Computed values

When AsSbTe glass (atomic ratio As:Sb:Te = 50:10:40) is calculated with r2SCAN+rVV10 (remark: a learned potential made the glass), the density (d) is 5.413 g/cc, the Young's modulus E is 22.5 GPa, the CN_avg is 2.66, the avg. bond length is 2.653 Å and the ΔEf is 0.0946 eV per atom.
We ran r2SCAN+rVV10 on germanium barium oxide glass (Ba/(Ge+Ba) = 0.1) (remark: a learned potential made the glass) and found that its density (d) is 3.981 g/cc, its Young's modulus E is 46.9 GPa, its average coordination number of the cations is 4.49, its avg. bond length is 1.951 Å and its ΔEf is -1.86 eV per atom.
When amorphous Si55Al28Y17 oxide is calculated with r2SCAN with HSE06's shift (remark: a learned potential made the glass), the theoretical optical band gap (Tauc) is 6.48 eV and the refractive index at 633 nm is 1.616.
We ran r2SCAN+rVV10 on carbon glass (density 3.499 g/cm³) (remark: a learned potential made the glass) and found that its Young's modulus E is 1020 GPa, its CN_avg is 3.93, its avg. bond length is 1.521 Å, its ΔEf is 0.596 eV per atom and its P is 25 GPa.
We ran r2SCAN+rVV10 on amorphous Zn60Ga20W20 oxide (remark: a learned potential made the glass) and found that its density (d) is 5.998 g/cc, its Young's modulus E is 79.5 GPa, its average coordination number of the cations is 4.60, its avg. bond length is 1.942 Å and its ΔEf is -1.87 eV per atom.
We ran r2SCAN+rVV10 on Ge–Te–Se glass (8 at.% Ge, 42 at.% Te and 50 at.% Se) (remark: a learned potential made the glass) and found that its density (d) is 5.002 g/cc, its Young's modulus E is 16.6 GPa, its CN_avg is 2.29, its avg. bond length is 2.573 Å and its ΔEf is 0.0312 eV per atom.
We ran r2SCAN with HSE06's shift on GaSnZnOx glass (Ga:Sn:Zn = 37:37:26) (remark: a learned potential made the glass) and found that its refractive index at 633 nm is 2.003.
When HfLuZrTaOx glass (Hf:Lu:Zr:Ta = 40:30:16:14) is calculated with r2SCAN with HSE06's shift (remark: a learned potential made the glass), the theoretical optical band gap (Tauc) is 5.10 eV and the refractive index at 633 nm is 2.073.
When B-Ca-Al-O-N glass (cation ratio B:Ca:Al = 58:37:5, N/(N+O) = 0.44) is calculated with r2SCAN with HSE06's shift (remark: a learned potential made the glass), the theoretical optical band gap (Tauc) is 4.72 eV and the refractive index at 633 nm is 1.790.
When ZnGeSnOx glass (Zn:Ge:Sn = 56:30:14) is calculated with r2SCAN+rVV10 (remark: a learned potential made the glass), the density (d) is 5.392 g/cc, the Young's modulus E is 93.1 GPa, the average coordination number of the cations is 4.65, the avg. bond length is 1.949 Å and the ΔEf is -1.68 eV per atom.
When Ge–Sb–Te–S glass (20 at.% Ge, 28 at.% Sb, 5 at.% Te and 47 at.% S) is calculated with r2SCAN with HSE06's shift (remark: a learned potential made the glass), the refractive index at 1550 nm is 3.190.
We ran r2SCAN with HSE06's shift on amorphous Si52B33P15 oxide (remark: a learned potential made the glass) and found that its theoretical optical band gap (Tauc) is 7.94 eV and its refractive index at 633 nm is 1.480.
We ran r2SCAN with HSE06's shift on Ge–Si–Te–S glass (5 at.% Ge, 5 at.% Si, 45 at.% Te and 45 at.% S) (remark: a learned potential made the glass; this method failed a lab check: Tauc gap, between like materials) and found that its theoretical optical band gap (Tauc) is 0.886 eV.
We ran r2SCAN on LaNbOx glass (La:Nb = 63:37) (remark: a learned potential made the glass) and found that its DC dielectric constant is 22.9.
We ran HSE06 on amorphous As40Ga15S45 (remark: a learned potential made the glass) and found that its theoretical gap without tail states is 2.27 eV.
We ran r2SCAN+rVV10 on amorphous C49Si43H8 at 2.507 g/cm³ (remark: a learned potential made the glass) and found that its Young's modulus E is 233 GPa, its avg. bond length is 1.917 Å, its ΔEf is 0.161 eV per atom and its P is -11 GPa.
We ran r2SCAN with HSE06's shift on Si–P–Te–S glass (15 at.% Si, 15 at.% P, 50 at.% Te and 20 at.% S) (remark: a learned potential made the glass; this method failed a lab check: Tauc gap, between like materials) and found that its theoretical optical band gap (Tauc) is 0.842 eV.
When HfNbYOx glass (Hf:Nb:Y = 54:36:10) is calculated with r2SCAN with HSE06's shift (remark: a learned potential made the glass), the theoretical optical band gap (Tauc) is 4.36 eV and the refractive index at 633 nm is 2.125.
We ran r2SCAN on amorphous Zn60Ge23Hf17 oxide (remark: a learned potential made the glass) and found that its DC dielectric constant is 13.2.
When amorphous P11Se62S27 is calculated with r2SCAN with HSE06's shift (remark: a learned potential made the glass; this method failed a lab check: Tauc gap, between like materials), the theoretical optical band gap (Tauc) is 1.72 eV.
When Ge–Te–S glass (28 at.% Ge, 52 at.% Te and 20 at.% S) is calculated with r2SCAN+rVV10 (remark: a learned potential made the glass), the density (d) is 4.821 g/cc, the Young's modulus E is 22.1 GPa, the CN_avg is 2.60, the avg. bond length is 2.541 Å and the ΔEf is -0.0384 eV per atom.
When amorphous Hf65Sc35 oxynitride with 50% N is calculated with r2SCAN+rVV10 (remark: a learned potential made the glass), the density (d) is 8.144 g/cc, the Young's modulus E is 168 GPa, the average coordination number of the cations is 5.74, the avg. bond length is 2.134 Å and the ΔEf is -2.74 eV per atom.
When As–Se–S glass (18 at.% As, 49 at.% Se and 33 at.% S) is calculated with r2SCAN+rVV10 (remark: a learned potential made the glass), the density (d) is 3.642 g/cc, the Young's modulus E is 12.5 GPa, the CN_avg is 2.18, the avg. bond length is 2.305 Å and the ΔEf is 0.0413 eV per atom.
When Co–Nb–P glass (71 at.% Co, 12 at.% Nb and 17 at.% P) is calculated with r2SCAN (remark: a learned potential made the glass), the density (d) is 8.288 g/cc, the CN_avg is 12.1, the avg. bond length is 2.549 Å and the ΔEf is -0.138 eV per atom.